When AgTiSnS$_4$ [Imma] is calculated with r²SCAN, the formation energy from the elements is -0.9 eV/atom.

When Ge2TeSe [Pmc21] is calculated with r2SCAN+rVV10 shifted to the HSE06 gap, the refractive index extrapolated to infinite wavelength is 5.83, the high-frequency dielectric constant is 34.0, the RI at 589 nm is 5.17, the birefringence Δn at long wavelengths is 1.176, the refractive-index anisotropy at 589 nm is 2.358 and the direct optical absorption onset E$_{onset}$ at 1 μm⁻¹ is 0.65 eV.

When SrSnS$_2$ [Pmn2$_1$] is calculated with r2SCAN+rVV10, the Sn 5s orbital occupancy per atom is 1.9, the DOS-weighted average of E − E$_{VBM}$ over occupied Sn 5s states is -5.83 eV, the Sn 5p orbital occupancy per atom is 1.7, the S 3p orbital occupancy per atom is 5.0 and the DOS-weighted average of E − E$_{VBM}$ over occupied S 3p states is -3.01 eV.

When the 121Sb Mössbauer spectrum of MgTiPt2Sb2 [I-42d] is calculated with r²SCAN, the δ$_{IS}$ (Sb, rel. to InSb) is 2.06 mm/s, the Mössbauer quadrupole coupling of antimony is 1.72 mm/s, the V$_{zz}$ at the Sb nucleus is -3.92 ×10²¹ V/m² and the EFG asymmetry parameter η at the Sb site is 0.63.

We ran r²SCAN on SrPdO$_2$ [Cmcm] and found that its c-axis hole effective mass is 0.42 m₀.

We ran r²SCAN on beta-Mg2P2O7 [C2/m] and found that its effective mass of holes at 4° to the ab-plane normal is 1.7 m₀, its effective mass of holes in the b direction is 2.1 m₀ and its hole effective mass m$_h$* at 4° from [100] is 11 m₀.

We ran r²SCAN on TbMgCo$_4$ [F-43m] and found that its ratio of absorption cross-section to particle volume for a small sphere suspended in water at wavelengths of 400 to 700 nm is 19 μm²/μm³ and its ratio of absorption cross-section to particle volume for a small sphere suspended in water at wavelengths of 700 to 1350 nm is 3.8 μm²/μm³.

We ran r2SCAN+rVV10 on Ni5SiSe2 [I4/mmm] and found that its B$_0$ is 64 GPa.

We ran r²SCAN on Rb$_3$Bi(AsO$_4$)$_2$ [P-3m1] and found that its atomic volume is 18 Å^3/atom.

We ran r2SCAN+U on Na2CrSiO4(CO3) [P21/m] and found that its formation energy from the elements is -2.2 eV/atom.

We ran r²SCAN on Sc5HfZr2 [Pbam] and found that its Im ε$_{inter}$ at ħω = 3 eV is 11 and its Im ε$_{inter}$ at ħω = 5 eV is 5.6.

We ran r2SCAN+rVV10 on K5O2Br [Cmcm] and found that its m$_e$* is 0.47 m₀.

When Sr$_2$Au$_2$Bi [Immm] is calculated with r2SCAN+rVV10, the density of states at the Fermi energy including spin-orbit interaction is 0.39 per eV per atom.

When Sc2SbO [Pmmn] is calculated with r²SCAN, the Im ε$_{inter}$ at ħω = 3 eV is 11 and the Im ε$_{inter}$ at ħω = 5 eV is 7.7.

When Rb$_2$NaCeAt$_6$ [Fm-3m] is calculated with r2SCAN+rVV10, the magnetic moment on the cerium atom is 1.04 Bohr magnetons.

When GaAl [P-1] is calculated with r²SCAN, the maximum ρλ over the transport axes is 6.25 ×10⁻¹⁶ Ω m².

When C$_4$H$_{16}$B$_{10}$ [C2/c] is calculated with r2SCAN+rVV10, the VB1–VB2 splitting is 0.00 eV.

When RbK3Cd2Sn2 [Pm] is calculated with r²SCAN, the minimum cadmium–tin bond distance d$_{min}$ is 2.78 Å, the minimum potassium–tin bond distance d$_{min}$ is 3.72 Å, the NN K–K separation is 3.79 Å and the minimum rubidium–potassium bond distance d$_{min}$ is 3.80 Å.

When NbW [Fd-3m] is calculated with r²SCAN, the formation energy from the elements is -0.1 eV/atom.

We ran r2SCAN+rVV10 on Ag$_4$SnBr$_6$ [Cm] and found that its Ag 4d orbital occupancy per atom is 9.9, its DOS-weighted average of E − E$_{VBM}$ over occupied Ag 4d states is -3.17 eV, its Sn 5s orbital occupancy per atom is 1.9, its DOS-weighted average of E − E$_{VBM}$ over occupied Sn 5s states is -6.04 eV, its Sn 5p orbital occupancy per atom is 1.5 and its Br 4p orbital occupancy per atom is 5.5.

We ran r²SCAN on Nb$_5$Ga$_2$As [I4/mcm] and found that its computed electronic band gap is 0.0 eV.

We ran r2SCAN+rVV10 on CaLa$_2$ScSe$_4$ [P2/m] and found that its average QTAIM atomic volume of Ca is 13.2 Å3, its average QTAIM atomic volume of La is 23.5 Å3, its average QTAIM atomic volume of Sc is 12.2 Å3 and its average QTAIM atomic volume of Se is 32.5 Å3.

We ran r²SCAN on KLaP$_2$S$_6$ [P2$_1$/c] and found that its La quadrupolar coupling constant C$_Q$ (absolute value) is 18.6 MHz and its frequency of the uppermost La NQR line is 3.94 MHz.

When Y$_2$CuIn [Fm-3m] is calculated with r²SCAN, the Im ε$_{inter}$ at ħω = 0.5 eV is 38, the Im ε$_{inter}$ at ħω = 0.75 eV is 46, the Im ε$_{inter}$ at ħω = 1 eV is 18, the Im ε$_{inter}$ at ħω = 1.25 eV is 21, the Im ε$_{inter}$ at ħω = 1.5 eV is 20 and the Im ε$_{inter}$ at ħω = 2 eV is 15.